{"formula": "Pt₂CuAl₆", "sg": "I4/mmm", "case": "(1 0 0) facet, 8.3 Å thick film", "xc": "SevenNet-0 (machine-learned potential)", "surface formation energy [J/m2]": 1.06}
{"formula": "Ba₂Sn", "sg": "Pnma", "case": "(0 1 0) facet, 8.3 Å thick film", "xc": "WC", "remark": "doubtful: it includes the strain energy of another functional's geometry", "surface formation energy [J/m2]": 0.52}
{"formula": "HfGeO₄", "sg": "Cmmm", "case": "(1 0 0) facet, 13.2 Å thick film", "xc": "PW91", "remark": "doubtful: it includes the strain energy of another functional's geometry", "surface formation energy [J/m2]": 0.79}
{"formula": "SnP", "sg": "P3̄m1", "case": "(112̄0) facet, 8.3 Å thick film", "xc": "BLYP", "remark": "doubtful: it includes the strain energy of another functional's geometry", "surface formation energy [J/m2]": 0.27}
{"formula": "Rb₄PCl", "sg": "Pmn2₁", "case": "(1 0 0) facet, 10.7 Å thick film", "xc": "DFT (PBEsol)", "surface formation energy [J/m2]": 0.20}
{"formula": "V₂AlC MAX phase", "sg": "P6₃/mmc", "case": "(112̄0) facet, 5.8 Å thick film", "xc": "DFT (PBEsol)", "surface formation energy [J/m2]": 3.13}
{"formula": "AgCuAl", "sg": "C2/m", "case": "(100) surface, 6.6 Å film", "xc": "DFT (PBEsol)", "surface formation energy [J/m2]": 1.25}
{"formula": "Al₂GeSiO₇", "sg": "Cm", "case": "(0 1 0) facet, 7.8 Å thick film", "xc": "DFT (PBEsol)", "surface formation energy [J/m2]": 1.67}